formula	space group	system	theory	remark	result
clean TiN (100) facet	-	bis(tert-butylimido)bis(dimethylamido)molybdenum adsorbed on a full inhibitor layer of acetylacetone (enol) (bound by Hacac → C5H7O2* + ½ H2; 3.4 per nm²), 1.78 nm² of surface per supercell	optB88-vdW//r²SCAN+rVV10	not checked against measurements; its electronic state is in doubt	molecular adsorption energy (negative if bound) -1.05 eV
N₂H₄ on an otherwise clean Mo(110) surface	-	molecularly adsorbed at 0.89 per nm²	vdW-DF2	the same calculation in r2SCAN+rVV10 missed its lab check	adsorption energy (negative if bound) -1.26 eV
Sn₆Zn₃Ca₂	Cmcm, no. 63	crystal structure from r2SCAN, cell edges c, a, b in order of increasing length	DFT-r2SCAN	-	mean Fermi velocity 7.18 ×10⁵ m/s
CF₃CFCF + F channel of gas-phase C₃F₆ dissociation	-	parent molecule: hexafluoropropene	B2GP-PLYP-D3(BJ)//ωB97X-D3(BJ)	not checked against measurements	bond dissociation energy at 0 K 5.36 eV
4H-SiC	-	Ag_Si defect, lowest formation energy configuration for each q	DD-r²SCAN	not checked against measurements	relaxation volume (charge +1, Fermi level at the valence band top) 8.2 Å³; relaxation volume (charge +1, Fermi level at the conduction band bottom) 8.7 Å³; slope of the formation energy with tensile biaxial strain in the (001) plane (charge +1, Fermi level at the valence band top) -222 meV/%; slope of the formation energy with tensile strain under uniaxial stress along [100] (charge +1, Fermi level at the valence band top, minimum over orientations) -130 meV/%; slope of the formation energy with tensile strain under uniaxial stress along [100] (charge +1, Fermi level at the valence band top, maximum over orientations) -67 meV/%
H_i in a-InGaZnO₄ (quench rate 3 K/ps)	-	realization no. 6 of the 168-atom cell	HISS	a learned potential made the glass; not checked against measurements	transition level below conduction band (+1/-1, between each charge's most stable site, counting only the hydride at -1) -0.80 eV; transition level below conduction band (+1/-1, between each charge's most stable site) -0.52 eV
amorphous SiO₂ with 4.1 OH per 100 Å² of surface	-	reaction [C4H10O3P]* + Mo(CO)6 → [C4H10O3P]Mo(CO)5* + CO at a full inhibitor layer of butylphosphonic acid (bound by BuPO3H2 + OH* → PC4H10O3* + H2O; 3.4 per nm²), 10 Pa gas pressure, 1.45 nm² cell	transition-state theory on rev-vdW-DF2//r²SCAN+rVV10	not checked against measurements; an unconfirmed saddle; one patch of a glass that a learned potential made; the separated products may be too high; the slab has a lower form; with estimated vibrations	log10 of the net rate per site in s⁻¹, ignoring competing reactions (150 °C) -10.3; log10 of the net rate per site in s⁻¹, ignoring competing reactions (250 °C) -8.3; log10 of the net rate per site in s⁻¹, ignoring competing reactions (350 °C) -6.8
non-crystalline In–Ga–Zn oxide with [In]:[Ga]:[Zn] = 4:1:1	-	O atom (bonded to 4 In; 3.96 Å from the defect) at an O vacancy holding one H (charge -1; as H on metal; the missing O was bonded to 4 In; nearest metals Ga at 1.7 Å, In at 1.7 Å, In at 1.8 Å, In at 3.2 Å and Zn at 3.6 Å)	LAK on r²SCAN geometries	such values missed their lab check; a learned potential made the glass; it may ionize in a larger cell; metals trap two of the electrons, and in HSE06 such forms are almost never as stable as charge +1	quadrupole coupling C_Q of ¹⁷O 1.67 MHz
gas-phase dissociative electron attachment e⁻ + GeH(OMe)2 → GeH(OMe)⁻ + OCH3	-	-	r²SCAN-D4//ωB97X-D3(BJ)	not checked against measurements	thermochemical threshold energy at 0 K 1.38 eV
gas-phase reaction WEt5 → WEt4 + Et	-	-	PBE0-D3(BJ)	-	bond dissociation enthalpy at 298 K 148.7 kJ/mol; reaction entropy at 298 K and 1 bar 207 J/(mol K)
Na + Re system (two neutral atoms in free space)	-	lowest-lying state found, central collision (b = 0), energy in the centre-of-mass frame	scalar-relativistic CCSD(T)	not checked against measurements; lacks spin-orbit coupling, which matters here	distance of closest approach (at 3 eV) 1.949 Å; distance of closest approach (at 10 eV) 1.579 Å; distance of closest approach (at 30 eV) 1.287 Å; distance of closest approach (at 100 eV) 0.992 Å
the gas-phase dissociation MoO2Cl2 → MoOCl2 + O	-	-	r²SCAN-D4//ωB97X-D3(BJ)	not checked against measurements	bond dissociation energy at 0 K 6.40 eV
reaction AlH2(acac)* → AlH2* + acac* on Al-terminated θ-CuAl2(001)	-	acac: acetylacetonate	r²SCAN+rVV10//rev-vdW-DF2	this method puts whole depositions too far uphill; the surface itself rearranges	reaction energy (each species adsorbed separately) 0.31 eV
non-crystalline In–Ga–Zn oxide with [In]:[Ga]:[Zn] = 1:2:1	-	O atom (bonded to 1 In and 2 Ga; 1.57 Å from the defect) at interstitial H (charge +1; as a hydroxyl; nearest metals Ga at 2.5 Å, Ga at 2.5 Å, In at 2.6 Å, Ga at 2.9 Å and Ga at 3.3 Å)	LAK on r²SCAN geometries	such values missed their lab check; a learned potential made the glass; the sign means little, as η is near 1	quadrupole coupling C_Q of ¹⁷O 2.88 MHz
clean Ag(111)	-	ordered monolayer of the thiol C18H38S (R-SH → RS* + ½ H2, R = octadecyl)	optB88-vdW on rev-vdW-DF2 geometries	this kind of calculation missed its lab check; without the metal adatoms that real thiolates bind	packing density with the lowest energy per molecule (out of 3.97, 4.63 and 5.56) 4.63 molecules/nm²
the gas-phase dissociation SiCl(OSiH3) → SiCl + SiH3O	-	-	B2GP-PLYP-D3(BJ)//ωB97X-D3(BJ)	not checked against measurements	bond dissociation energy at 0 K 5.53 eV